r2SCAN+rVV10 with HSE06 band edges predicts that an I4̄3d Cu₁₅Si₄(110) contact on Fm3̄m Li₃Sb(110) (remark: this method failed a lab check: a barrier's change between two metals on one substrate) has an electron barrier of 0.72 eV and a hole barrier of 0.31 eV.
r2SCAN+rVV10 with HSE06 band edges predicts that P6/mmm NdGa2(0001) on F-43m GaP(110) (remark: this method failed a lab check: a barrier's change between two metals on one substrate; 4f levels left out) has an electron barrier of 1.70 eV and a hole barrier of 0.51 eV.
r2SCAN+rVV10 with HSE06 band edges gives a P2₁/m TaSe₃(001) contact on I4₁/a SrMoO₄(101) (remark: this method failed a lab check: a barrier's change between two metals on one substrate) an electron barrier of 3.73 eV and a hole barrier of 1.45 eV.
r2SCAN with HSE06 band edges predicts that the Co₂Si/6H-SiC(0001) interface (remark: this method failed its lab check) has an electron barrier of 1.27 eV and a hole barrier of 1.64 eV.
r2SCAN+rVV10 with HSE06 band edges predicts that Pmmn Cu3Sn(100) on F-43m BAs(110) (remark: this method failed a lab check: a barrier's change between two metals on one substrate) has an electron barrier of 1.34 eV and a hole barrier of 0.41 eV.
r2SCAN+rVV10 with HSE06 band edges predicts that I41/amd WB(001) on P-4m2 HgCdTe2(001) [zincblende (100)] (remark: this method failed a lab check: a barrier's change between two metals on one substrate) has an electron barrier of -0.22 eV and a hole barrier of 0.65 eV.
r2SCAN with HSE06 band edges gives the HfPd₃/SiGe(001) interface (remark: this method failed its lab check) an electron barrier of 0.73 eV and a hole barrier of 0.30 eV.
r2SCAN with HSE06 band edges gives NbGe2 on AlGaSb2(001) (remark: this method failed a lab check: a barrier's change between two contacts on one III–V crystal; this method failed a lab check: a barrier's change between two nitrides or other such compounds on Si or Ge) an electron barrier of 0.47 eV and a hole barrier of 0.37 eV.
r2SCAN+rVV10 with HSE06 band edges gives Co(0001) on SnO2(110) (rutile structure) an electron barrier of -0.21 eV.
r2SCAN with HSE06 band edges predicts that the Ti₂AlN/ZnTe(001) interface (remark: this method failed a lab check: a barrier's change between two contacts on one III–V crystal; this method failed a lab check: a barrier's change between two nitrides or other such compounds on Si or Ge) has an electron barrier of 1.24 eV and a hole barrier of 0.72 eV.
r2SCAN with HSE06 band edges gives the CaGe/ZnO(0001) interface (remark: this method failed its lab check) an electron barrier of -0.77 eV and a hole barrier of 3.27 eV.
r2SCAN+rVV10 with HSE06 band edges gives an I4/mmm Hf₃Te₂(001) contact on P4₂/mnm TiO₂(100) (remark: this method failed a lab check: a barrier's change between two metals on one substrate) an electron barrier of 0.47 eV and a hole barrier of 2.90 eV.